Calculated properties

When Ag4TeO5 (I4/m) is calculated with r2SCAN meta-GGA (remark: may be too low, without LO-TO splitting), the phonon cutoff frequency is 761 cm^-1. We ran r2SCAN+rVV10 on C7H3N2NaO6 (P3121) and found that its phonon cutoff frequency is 3247 cm^-1, its mean vibrational frequency is 846 cm^-1, its Debye characteristic temperature from the first moment of the phonon spectrum is 1623 K, its largest phonon band gap is 1545 cm^-1, its zero-point energy is 157.4 meV per atom and its specific isochoric heat capacity cv at T = 298 K is 0.965 J g⁻¹ K⁻¹. When CsC4O3SF9 (P21) is calculated with r2SCAN+rVV10, the phonon cutoff frequency is 1338 cm^-1, the zone-center wavenumber νLO of the highest longitudinal mode is 1338 cm^-1, the mean vibrational frequency is 531 cm^-1, the Debye characteristic temperature from the first moment of the phonon spectrum is 1018 K, the largest phonon band gap is 205 cm^-1 and the zero-point energy is 98.7 meV per atom. When Ca3MoO6 (R-3) is calculated with r2SCAN meta-GGA, the phonon cutoff frequency is 783 cm^-1, the mean vibrational frequency is 345 cm^-1, the Debye characteristic temperature from the first moment of the phonon spectrum is 662 K, the largest phonon band gap is 32 cm^-1, the zero-point energy is 64.2 meV per atom and the specific isochoric heat capacity cv at T = 298 K is 0.625 J g⁻¹ K⁻¹. We ran r2SCAN meta-GGA on Li2MgBr4 (Cmmm) and found that its phonon cutoff frequency is 343 cm^-1, its zone-center wavenumber νLO of the highest longitudinal mode is 343 cm^-1, its mean vibrational frequency is 146 cm^-1, its Debye characteristic temperature from the first moment of the phonon spectrum is 281 K, its largest phonon band gap is 0 cm^-1 and its zero-point energy is 27.2 meV per atom. When TaNSe (R-3m) is calculated with r2SCAN+rVV10 (remark: may be too low, without LO-TO splitting), the phonon cutoff frequency is 702 cm^-1. When double perovskite LiLa2MoO6 is calculated with r2SCAN+U, the phonon cutoff frequency is 715 cm^-1, the mean vibrational frequency is 313 cm^-1, the Debye characteristic temperature from the first moment of the phonon spectrum is 600 K, the largest phonon band gap is 29 cm^-1, the zero-point energy is 58.1 meV per atom and the specific isochoric heat capacity cv at T = 298 K is 0.422 J g⁻¹ K⁻¹. When Sr2PdScO6 (P21/c) is calculated with r2SCAN meta-GGA (remark: may be too low, without LO-TO splitting), the phonon cutoff frequency is 739 cm^-1.